DFT results

LDA gives neutral antisite Ca on the Zr sublattice ($\mathrm{Ca_{Zr}}$) in CaZrIr$_{2}$ in P4/mmm, No. 123 (32-atom cell) a DOS within ~0.4 eV of E$_{F}$ of 0.383 states/eV per atom. PBEsol predicts that neutral antisite Zn on the Pt sublattice ($\mathrm{Zn_{Pt}}$) (3-fold site) in Sr$_{3}$Pt$_{4}$Zn$_{4}$ in Immm, No. 71 (33-atom cell) has a DOS within ~0.4 eV of E$_{F}$ of 0.373 states/eV per atom. v2-sregTM gives a substitutional Pd impurity at the Al site ($\mathrm{Pd_{Al}}$) in D03 Fe$_{3}$Al (1 in 8) a DOS within ~0.4 eV of E$_{F}$ of 0.899 states/eV per atom, a near-E$_{F}$ spin polarization of -43.07 %, a net spin magnetization integrated over the cell of 51.46 μB and a largest on-site spin moment of 2.368 μB. AM05 gives neutral antisite Y on the Pd sublattice ($\mathrm{Y_{Pd}}$) (site 3 of 4) in YNb$_{2}$Pd$_{9}$ in I4/mmm, No. 139 (24-atom cell) a DOS within ~0.4 eV of E$_{F}$ of 0.515 states/eV per atom. HSE06 gives neutral antisite Rh on the Sn sublattice ($\mathrm{Rh_{Sn}}$) (site 1 of 3) in Ba$_{2}$RhIr$_{3}$Sn$_{4}$ in P$\bar{4}$m2, No. 115 (30-atom cell) a DOS within ~0.4 eV of E$_{F}$ of 0.479 states/eV per atom. HSE06 gives a substitutional Ag impurity at the Mg site ($\mathrm{Ag_{Mg}}$) (next to 8 Mg and 6 Zn) in Mg$_{4}$Zn$_{3}$ in R$\bar{3}$, No. 148 (1 in 16) a DOS within ~0.4 eV of E$_{F}$ of 0.262 states/eV per atom. OFR2 predicts that neutral O in an interstitial position ($\mathrm{O_{i}}$) in Pt$_{3}$Ni$_{5}$GeSi$_{3}$ in Pm, No. 6 (24-atom cell) has a DOS within ~0.4 eV of E$_{F}$ of 0.313 states/eV per atom. r²SCAN+SOC predicts that Sn substituting for Bi in La2AsBi in R-3m (1 in 7) has a DOS within ~0.4 eV of E$_{F}$ of 0.307 states/eV per atom. LDA predicts that ZrTaCo$_{4}$ in F$\bar{4}$3m, No. 216 (remark: doubtful: the average over energy may be far from the value at the Fermi level itself, and can even change the other way) has a DOS within ~0.4 eV of E$_{F}$ of 1.333 states/eV per atom. MS-PBEl predicts that Ba$_{3}$CaRu$_{4}$O$_{12}$ in Amm2, No. 38 has a DOS within ~0.4 eV of E$_{F}$ of 0.337 states/eV per atom, a near-E$_{F}$ spin polarization of -48.14 % and a largest on-site spin moment of 1.349 μB. PBEsol gives Mg substituting for Al in Pt3Al in I4/mcm (25% Mg) a DOS within ~0.4 eV of E$_{F}$ of 0.623 states/eV per atom. r²SCAN+rVV10 gives a substitutional Nb impurity at the vanadium site ($\mathrm{Nb_{V}}$) in VPd$_{2}$Cu in Fmmm, No. 69 (1 in 8) a DOS within ~0.4 eV of E$_{F}$ of 0.641 states/eV per atom, a near-E$_{F}$ spin polarization of 9.53 %, a net spin magnetization integrated over the cell of 1.121 μB and a largest on-site spin moment of 1.956 μB. PBEsol gives neutral antisite Ta on the Cr sublattice ($\mathrm{Ta_{Cr}}$) in TaMo$_{2}$CrN$_{2}$ in P4mm, No. 99 (24-atom cell) a DOS within ~0.4 eV of E$_{F}$ of 0.433 states/eV per atom, a near-E$_{F}$ spin polarization of 17.65 %, a net spin magnetization integrated over the cell of 4.923 μB and a largest on-site spin moment of 1.823 μB. HSE06 gives Sr$_{2}$MgCu$_{3}$As$_{4}$ in P$\bar{4}$m2, No. 115 a DOS within ~0.4 eV of E$_{F}$ of 0.097 states/eV per atom. HSE06 gives Ru substituting for Al (site 2 of 2) in D022 TiAl3 in I4/mmm (1 in 27) a DOS within ~0.4 eV of E$_{F}$ of 0.355 states/eV per atom. PBEsol predicts that a neutral Te vacancy defect ($\mathrm{Vac_{Te}}$) in Ca$_{3}$NTe in Pm$\bar{3}$m, No. 221 (40-atom cell) has a DOS within ~0.4 eV of E$_{F}$ of 0.453 states/eV per atom.